Calculated properties

Crystal; Symmetry; Theory; Remark; Mixing energy relative to CdZn₅O₆ and CdMg₅O₆ in the Cm structure [meV atom⁻¹]
CdMg₃Zn₂O₆; Cm, no. 8; rSCAN; doubtful: it includes the strain energy of another functional's geometry; -3.962